First-principles data

r2SCAN+D3(BJ) predicts that In7GaTe4Se4 [Pm] (+1% uniaxial strain along [100]) has a largest Ga–ligand distance in the first coordination shell of 2.637 Å and a mean ε$_{trans}$ of -0.293 %.

r2SCAN predicts that Al$_{2}$Ga$_{2}$SbPAs$_{2}$ [No. 39] (ε$_{biax}$ = -4.5% in the (010) plane) has a largest Ga–ligand distance in the first coordination shell of 2.541 Å and a strain perpendicular to the (010) plane of 3.092 %.

r2SCAN gives GaInTe$_{2}$ [No. 23] (at 4 GPa) a largest Ga–ligand distance in the first coordination shell of 3.470 Å and a volumetric strain of -11.69 %.

PBEsol gives Ga$_{3}$In$_{2}$P$_{2}$As$_{3}$ [No. 44] a largest Ga–ligand distance in the first coordination shell of 2.464 Å.

PBEsol predicts that InGa2Al3As6 [Cm] (-1.5% biaxial strain in the (001) plane) has a largest Ga–ligand distance in the first coordination shell of 2.486 Å and a strain perpendicular to the (001) plane of 0.844 %.

PBE predicts that Ga$_{3}$ScMg$_{2}$O$_{8}$ [No. 8] (ε$_{biax}$ = +1.5% in the (001) plane) has a largest Ga–ligand distance in the first coordination shell of 2.149 Å and a strain perpendicular to the (001) plane of -1.591 %.

PBEsol predicts that AlGaNP [No. 25] (ε$_{biax}$ = +2% in the (001) plane) has a largest Ga–ligand distance in the first coordination shell of 2.281 Å and a strain perpendicular to the (001) plane of -2.325 %.

PBEsol predicts that Sc2InGa3N6 [Pm] (-1% biaxial strain in the (001) plane) has a largest Ga–ligand distance in the first coordination shell of 2.188 Å and a strain perpendicular to the (001) plane of 0.477 %.

r2SCAN+D3(BJ) gives GaAuSSe [No. 8] (ε$_{biax}$ = -1% in the (001) plane) a largest Ga–ligand distance in the first coordination shell of 2.529 Å and a strain perpendicular to the (001) plane of 1.536 %.

PBE predicts that Al$_{2}$GaN$_{3}$ [No. 8] (ε$_{biax}$ = +3.6% in the (001) plane) has a largest Ga–ligand distance in the first coordination shell of 2.018 Å and a strain perpendicular to the (001) plane of -2.509 %.

PBE gives Al$_{3}$GaTi$_{4}$ [No. 47] (ε$_{biax}$ = +0.5% in the (010) plane) a largest Ga–ligand distance in the first coordination shell of 2.839 Å and a strain perpendicular to the (010) plane of -0.346 %.

PBE predicts that GaInSTe [No. 6] (ε$_{biax}$ = +1.6% in the (001) plane) has a largest Ga–ligand distance in the first coordination shell of 2.706 Å and a strain perpendicular to the (001) plane of -1.391 %.

PBEsol gives AlGa$_{3}$O$_{6}$ [No. 8] (at 6 GPa) a largest Ga–ligand distance in the first coordination shell of 2.041 Å and a volumetric strain of -3.205 %.

PBEsol predicts that Ga$_{2}$In$_{4}$P$_{3}$Sb$_{3}$ [No. 8] (ε$_{biax}$ = -0.8% in the (001) plane) has a largest Ga–ligand distance in the first coordination shell of 2.670 Å and a strain perpendicular to the (001) plane of 0.700 %.